Calculated properties

compound	symmetry	system	method	remark	formation energy [eV]
tetragonal Hf5Zn	P4/mmm	neutral hafnium self-interstitial, 24-atom cell, Zn-rich	DFT-PBEsol	-	4.11
La7Bi3N2	I4/mmm	neutral La vacancy (site 3 of 3), 24-atom cell, from the pure elements	DFT-PBEsol	-	1.63
tetragonal CrFe2Pt9	P4/mmm	neutral chromium-on-iron antisite defect, 48-atom cell, from the pure elements	DFT (r2SCAN)	not the ground state	-0.17
hexagonal ScGaO3	P6_3/mmc	neutral interstitial hydrogen, 30-atom cell, from the pure elements	vdW-DF-C09	doubtful: it includes the strain energy of another functional's geometry	1.16